Computed values

Compound; Symmetry; Functional; E_form [eV/atom]
Be1 Cd1 Se2; #33; r²SCAN; -0.83
Rb5Gd2Sc3O10; C2/m; r2SCAN+rVV10; -2.95
La1 S1 Sc1 Se2; #62; r²SCAN; -2.27
Cu1 Hf3 O24 V8; #2; HSE06; -2.69
Ce4 Ni1 Sb4; #194; r²SCAN; -1.23
Ca1 Lu2 S6 Zr1; #15; r2SCAN+rVV10; -2.21
B32 F3 Mg8 Sc24; #156; r²SCAN; -0.88
B2 C1 La1; #51; r²SCAN; -0.46